AuScF4 (Cmmm, No. 65) | optB88-vdW | computed lowest direct bandgap 0.964 eV
LaLuAl2O6 (I-42m, No. 121) | r²SCAN | volume 10 Å3/atom
Pb3S2Se (P-3m1, No. 164), biaxial ε∥ = -3%, (0001) plane | PBEsol | strain component in the direction normal to (0001) 3.258 %
Cd2NiGaO5 (Ima2) | PBE+U | computed Eg sampled on the k-grid (possibly larger than the full-zone gap, set to 0 when less than 0.1 eV) 0.00 eV
In3Cu5O4 (Cm, No. 8), 3 GPa | r²SCAN | volume 15 Å3/atom
InAl3C3 (P-6m2, No. 187) | r²SCAN | near-Fermi-level density of states (DOS, window half-width ≈ 0.2 eV) 0.210 states/eV per atom
lithium bismuthate (R-3c, No. 167), under biaxial strain of +2% in the (0001) plane, other dimensions fixed | MACE-MPA-0 (machine-learned potential) | strain energy 7.486 meV per atom | average in-plane normal stress (+ tensile, − compressive) 4.562 GPa
PbGeC2 (P-4m2, No. 115), uniaxially strained by +2% along [110], zero transverse strain | PBEsol (remark: without LO-TO splitting) | ω_max(Γ) 614 cm-1
CoPd5Br2, 2D sheet, with the lattice vectors of CoPd5I2 | HSE06 | computed band gap Eg 0.0 eV
Fe4PtPdNi2 (Pmm2), -4.5% biaxial strain in the (100) plane | PBEsol | maximum first-shell bond length around nickel 2.604 Å | strain component in the direction normal to (100) 5.611 %
vacancy-ordered double perovskite cesium hexabromoplatinate | r²SCAN | static dielectric constant 6
BaFCl (P4/nmm, No. 129), biaxial ε∥ = -0.5%, (100) plane | PBEsol (remark: without LO-TO splitting) | ω_max(Γ) 285 cm-1
caesium arsenide (Fm-3m, No. 225), 2 GPa | PBE | computed lowest direct bandgap 1.182 eV
HfAl2 (Fd-3m, No. 227) | PBE | incompressibility 119 GPa
B20 rhodium germanide | PBEsol | volumetric mass density 10.25 g/cc | average nearest-neighbor distance 2.460 Å | lattice parameter a 4.845 Å | average of the 4 shortest interatomic distances from the Rh site 2.484 Å; vs experiment: a = 4.862 Å (FeSi type (B20)); RhGe (Pnma): density 9.7 g/cm³ (experimental, not X-ray)
ordered Hf0.5Zr0.5N (P4/mmm, No. 123) | PET-OMat-S (machine-learned potential) | E_f -1.8 eV atom⁻¹
TiTaC2 (R-3m, No. 166), uniaxial strain ε = +1% along [0001] | PET-OMat-S (machine-learned potential) | volume 11 Å3/atom
bismuth trisulfide, 2D sheet | LDA | effective mass of electrons 0.26 m0
Cd2Hg2S3Se (P3m1), -2% biaxial strain in the (10-10) plane | LDA | strain energy 4.377 meV per atom | average in-plane normal stress (+ tensile, − compressive) -1.386 GPa
W3SnSe5Te3 (Pm) | PBE+D3(BJ) | volume 23 Å3/atom
ordered Al0.25Ga0.75P (P-43m, No. 215), biaxial ε∥ = +2.4%, (001) plane | GW (G0W0 from PBEsol) | computed lowest direct bandgap 1.763 eV
SnWO5 (I4mm) | PBE | lattice parameter a 5.342 Å | length of lattice vector c 9.378 Å | volumetric mass density 4.746 g/cc | average nearest-neighbor distance 1.872 Å
ScInAl2N4 (I-4, No. 82) | PBEsol (remark: doubtful) | directional harmonic mean hole mass ⟨1/mh*⟩⁻¹ 1.562 m0
CdSiMoO6 (P312), +3.6% uniaxial strain along [1-100] | BLYP | volume 12 Å3/atom